{"compound": "N absorbed interstitially below the stepped Rh(211) surface", "system": "1.4 N nm⁻², minimum-energy site for 2.15 Å ≤ depth ≤ 4.3 Å", "method": "rev-vdW-DF2", "height of N above the clean surface's top atoms [Å]": -3.72, "distance from N to the nearest Rh [Å]": 2.00, "Bader charge of N [e]": -0.83}
{"compound": "the transition state for diffusion of N into the Al-terminated γ-TiAl(110) surface", "system": "indices of the four-atom cell, 1.5 N atoms/nm², between its most stable site on the surface and that up to 2.15 Å deep", "method": "rev-vdW-DF2", "height of N above the clean surface's top atoms [Å]": -1.40, "distance from N to the nearest Ti [Å]": 1.84, "distance from N to the nearest Al [Å]": 1.90, "Bader charge of N [e]": -1.97}
{"compound": "saddle point for N diffusing into ferromagnetic Co(0001)", "system": "N adlayer at 4.2 atoms nm⁻², 2 per cell, its weakest-bound atom between the most stable site no deeper than 2.15 Å and the most stable site 2.15–4.3 Å deep, other adatoms left on the surface", "method": "rev-vdW-DF2", "height of N above the clean surface's top atoms [Å]": -2.18, "distance from N to the nearest Co [Å]": 1.71, "distance from N to the nearest other N of the layer [Å]": 3.48, "Bader charge of N [e]": -0.91, "change in the slab's magnetic moment [μB]": -4.7}
{"compound": "subsurface interstitial N under the Si-terminated IrSi(011) surface", "system": "axes b < a < c, the most weakly bound atom of an adsorbed layer of 5.1 N atoms/nm² (4 per cell), with the others left on the surface, most stable site 2.15 to 4.3 Å deep", "method": "rev-vdW-DF2", "remark": "the layer reconstructs the surface, and other reconstructions may be lower; a whole plane shifted sideways, so it may depend on the slab's size", "height of N above the clean surface's top atoms [Å]": -4.49, "distance from N to the nearest Si [Å]": 1.73, "distance from N to the nearest Ir [Å]": 2.06, "distance from N to the nearest other N of the layer [Å]": 6.38, "Bader charge of N [e]": -1.31}